DFT results

[r²SCAN+rVV10] Ac4Pt3Te (P63/mmc), neutral Te vacancy: total magnetic moment change ΔM upon vacancy formation = 0.00 μ_B